Simulation summary

Formula & Case & Method & Remark & Result \\
\hline
heavily doped GaP (F-43m) with 1.56% substitution of Ga by Si ([Si] = 3.9×10²⁰ cm⁻³) & periodic array of neutral dopants, at the undoped r2SCAN lattice, no spin-orbit coupling & TASK on r²SCAN geometries & not checked against measurements & penetration of the Fermi level into the rigid conduction band of the undoped host filled with as many electrons 0.146 eV; DOS at the Fermi level in the rigid-band approximation (undoped host, same electron density) 4.2e+21 per eV per cm³ \\
cubic SrTiO$_3$ (Pm-3m) with W at 12.5% of the Ti positions and a dopant density of 2.1 × 10²¹ /cm³ & periodic array of neutral dopants, at the undoped r2SCAN lattice, no spin-orbit coupling & r²SCAN & not checked against measurements & penetration of the Fermi level into the rigid conduction band of the undoped host filled with as many electrons 0.347 eV; DOS at the Fermi level in the rigid-band approximation (undoped host, same electron density) 1.7e+22 per eV per cm³ \\
WSe$_2$ (2H polytype, P63/mmc) containing 3.2×10²⁰ Br atoms per cm³ on 1% of its Se lattice sites & bulk layered crystal, periodic array of neutral dopants, at the undoped r2SCAN+rVV10 lattice, no spin-orbit coupling & LAK on r²SCAN+rVV10 geometries & not checked against measurements & penetration of the Fermi level into the rigid conduction band of the undoped host filled with as many electrons 0.101 eV; DOS at the Fermi level in the rigid-band approximation (undoped host, same electron density) 5e+21 per eV per cm³ \\
ZnO (space group P6_3mc) doped with 8.8×10²⁰ cm⁻³ of Ce replacing 2.08% of the Zn atoms & periodic array of neutral dopants, at the undoped r2SCAN lattice, site symmetry m, no spin-orbit coupling & LAK on r²SCAN geometries & not checked against measurements; another form is close in energy, and other methods may prefer it; the relaxation didn't fully converge & Fermi level relative to the conduction band minimum 0.995 eV \\
ZnO (space group P63mc) doped with 1.2×10²¹ cm⁻³ P (2.78% of the Zn sublattice) & periodic array of neutral dopants, at the undoped r2SCAN lattice, site symmetry m, no spin-orbit coupling & LAK on r²SCAN geometries & not checked against measurements; another form is close in energy, and other methods may prefer it & Fermi level relative to the conduction band minimum 0.953 eV \\
BAs (space group F-43m) doped with Te to 2.3×10²¹ cm⁻³ (6.25% substitution of As) & periodic array of neutral dopants, at the undoped r2SCAN lattice, no spin-orbit coupling & HSE06 on r²SCAN geometries & not checked against measurements & penetration of the Fermi level into the conduction band of the impurity-free host with as many electrons in a uniform positive background 0.459 eV \\
ZnO:V (P6₃mc) with [V] = 5.9×10²⁰ cm⁻³ (1.39% of Zn sites) & periodic array of neutral dopants, at the undoped r2SCAN lattice, no spin-orbit coupling & r²SCAN & not checked against measurements & Fermi level relative to the conduction band minimum 0.850 eV \\
heavily doped ZnSe (F-43m) with 1.56% substitution of Se by I ([I] = 3.4×10²⁰ cm⁻³) & periodic array of neutral dopants, at the undoped r2SCAN lattice, no spin-orbit coupling & LAK on r²SCAN geometries & not checked against measurements & penetration of the Fermi level into the rigid conduction band of the undoped host filled with as many electrons 0.802 eV; DOS at the Fermi level in the rigid-band approximation (undoped host, same electron density) 9.2e+20 per eV per cm³ \\
substitutionally Se-doped InAlP$_2$ (P-4m2, 3.12% of P sites, 6.8×10²⁰ cm⁻³) & ordered alloy, periodic array of neutral dopants, at the undoped r2SCAN lattice, no spin-orbit coupling & TASK on r²SCAN geometries & not checked against measurements; the sampled k-points may miss some valleys & Fermi level relative to the conduction band minimum 0.158 eV \\
R3m-phase InGaZnO$_4$ doped on the Zn site at Ce/(Ce + Zn) = 11.1 at.% (1.4×10²¹ Ce atoms/cm³) & crystal with Ga and Zn in separate layers, periodic array of neutral dopants, at the undoped r2SCAN lattice, no spin-orbit coupling & LAK on r²SCAN geometries & not checked against measurements; the Fermi level is uncertain & Fermi level relative to the conduction band minimum 1.259 eV \\
InSb (F-43m) with Se on 1.56% of the Sb sites (2.3×10²⁰ cm⁻³) & periodic array of neutral dopants, at the undoped r2SCAN+rVV10 lattice, no spin-orbit coupling & r²SCAN & not checked against measurements; the sampled k-points may miss some valleys & penetration of the Fermi level into the conduction band of the impurity-free host with as many electrons in a uniform positive background 0.841 eV \\
substitutionally Se-doped InAlP$_2$ (P-4m2, 6.25% of P sites, 1.4×10²¹ cm⁻³) & ordered alloy, periodic array of neutral dopants, at the undoped r2SCAN lattice, no spin-orbit coupling & r²SCAN & not checked against measurements & penetration of the Fermi level into the rigid conduction band of the undoped host filled with as many electrons 0.377 eV; DOS at the Fermi level in the rigid-band approximation (undoped host, same electron density) 7.2e+21 per eV per cm³ \\
orthorhombic Pmc2₁ MgZnO$_2$ with Hf at 1.3×10²¹ cm⁻³ on 6.25% of Mg sites & ordered alloy, periodic array of neutral dopants, at the undoped r2SCAN lattice, no spin-orbit coupling & TASK on r²SCAN geometries & not checked against measurements & penetration of the Fermi level into the conduction band of the impurity-free host with as many electrons in a uniform positive background 1.512 eV \\
InN (space group P6_3mc) doped with 8.9×10²⁰ cm⁻³ of O replacing 2.78% of the N atoms & periodic array of neutral dopants, at the undoped r2SCAN lattice, no spin-orbit coupling & LAK on r²SCAN geometries & not checked against measurements & penetration of the Fermi level into the rigid conduction band of the undoped host filled with as many electrons 1.516 eV; DOS at the Fermi level in the rigid-band approximation (undoped host, same electron density) 1.6e+21 per eV per cm³ \\
InN (P63mc) with Te on 1.39% of the N sites (4.5×10²⁰ cm⁻³) & periodic array of neutral dopants, at the undoped r2SCAN lattice, no spin-orbit coupling & LAK on r²SCAN geometries & not checked against measurements & Fermi level relative to the conduction band minimum 1.171 eV \\
heavily doped CdTe (F-43m) with 1.56% substitution of Cd by Al ([Al] = 2.3×10²⁰ cm⁻³) & periodic array of neutral dopants, at the undoped r2SCAN+rVV10 lattice, no spin-orbit coupling & r²SCAN & not checked against measurements & Fermi level relative to the conduction band minimum 0.766 eV \\
Sb_Zn-doped MgZnO$_2$ (Pmc2_1, 3.12% of Zn sites, 6.6×10^20 cm^-3) & ordered alloy, periodic array of neutral dopants, at the undoped r2SCAN lattice, site symmetry m, no spin-orbit coupling & r²SCAN & not checked against measurements; another form is close in energy, and other methods may prefer it & penetration of the Fermi level into the conduction band of the impurity-free host with as many electrons in a uniform positive background 0.754 eV \\
α-Ga2O3 (R-3c) with Ge on 3.12% of the Ga sites (1.3×10²¹ cm⁻³) & periodic array of neutral dopants, at the undoped r2SCAN lattice, no spin-orbit coupling & LAK on r²SCAN geometries & not checked against measurements & penetration of the Fermi level into the conduction band of the impurity-free host with as many electrons in a uniform positive background 1.261 eV \\
R3m-phase InGaZnO$_4$ doped on the In site at Te/(Te + In) = 11.1 at.% (1.4×10²¹ Te atoms/cm³) & crystal with Ga and Zn in separate layers, periodic array of neutral dopants, at the undoped r2SCAN lattice, site symmetry m, no spin-orbit coupling & TASK on r²SCAN geometries & not checked against measurements; another form is close in energy, and other methods may prefer it & penetration of the Fermi level into the rigid conduction band of the undoped host filled with as many electrons 1.249 eV; DOS at the Fermi level in the rigid-band approximation (undoped host, same electron density) 2.1e+21 per eV per cm³ \\
heavily doped GaP (F-43m) with 3.12% substitution of P by Te ([Te] = 7.7×10²⁰ cm⁻³) & periodic array of neutral dopants, at the undoped r2SCAN lattice, no spin-orbit coupling & LAK on r²SCAN geometries & not checked against measurements & penetration of the Fermi level into the rigid conduction band of the undoped host filled with as many electrons 0.212 eV; DOS at the Fermi level in the rigid-band approximation (undoped host, same electron density) 5.9e+21 per eV per cm³ \\